Calculated properties

an interface-adjacent H interstitial in the Al2SiO5/GaN(0001) heterostructure (Ga-face (0001) GaN/amorphous Al2SiO5 interface 1, 5.0 Å on the a-Al2SiO5 side, bonded to 1 O in charge state +1, to 1 Si in charge state -1) was studied in hybrid DFT (HSE06) (remark: one site in one model; a metastable level; the H stays a proton, with its electrons on the stack's own atoms; this method missed its lab check), where its (0/-1) charge transition level above the VBM of GaN equals 1.15 eV, its E_CBM(GaN) − ε(0/-1) equals 2.06 eV, its thermodynamic charge-state transition energy (0/-1) measured from the valence band top of amorphous Al2SiO5 equals 2.01 eV and its energy from the 0/-1 transition level up to the amorphous Al2SiO5 CBM equals 3.71 eV.
Within hybrid DFT (HSE06), an interface-adjacent H interstitial in the SiO2/GaN(1-100) heterostructure (1.3 Å into the GaN layer from interface 2, coordination 1 N (q = +1) and 3 Ga (q = -1)) (remark: one site in one model; its depth differs with its charge; this method missed its lab check) is found to have a (+1/-1) charge transition level above the VBM of GaN of 3.03 eV, an E_CBM(GaN) − ε(+1/-1) of 0.18 eV, a thermodynamic charge-state transition energy (+1/-1) measured from the valence band top of amorphous SiO2 of 4.30 eV and an energy from the +1/-1 transition level up to the amorphous SiO2 CBM of 3.17 eV.
Within hybrid DFT (HSE06), nitrogen on the oxygen site near the Al2O3/GaN(0001) interface (a-Al2O3/GaN(000-1) N-face, interface 2, 1.8 Å into the a-Al2O3, site bonded to 3 Al) (remark: one site in one model; the defect moves or rebonds away from this site; this method missed its lab check) is found to have a (0/-1) charge transition level above the VBM of GaN of 1.13 eV, an E_CBM(GaN) − ε(0/-1) of 2.08 eV, a thermodynamic charge-state transition energy (0/-1) measured from the valence band top of amorphous Al2O3 of 2.39 eV and an energy from the 0/-1 transition level up to the amorphous Al2O3 CBM of 3.05 eV.
missing N atom near the interface of a Si3N4 film on GaN(1-100) (1.6 Å deep in GaN, measured from interface 2, 4-fold coordinated by Ga) was studied in HISS (remark: one site in one model; not converged with the cell's size; the same calculation in HSE06 missed its lab check), where its (+3/+1) charge transition level above the VBM of GaN equals 1.17 eV.
Within DFT (r2SCAN), missing O atom near the interface of a HfO2 film on GaN(0001) (a-HfO2/GaN(0001) Ga-face, interface 1, 3.0 Å into the a-HfO2, site bonded to 3 Hf) (remark: one site in one model; one charge is only metastable; the glass itself may hold the carrier; includes a wider rearrangement of the stack; the defect moves or rebonds away from this site; the same calculation in HSE06 missed its lab check) is found to have a (+1/0) charge transition level above the VBM of GaN of 3.31 eV.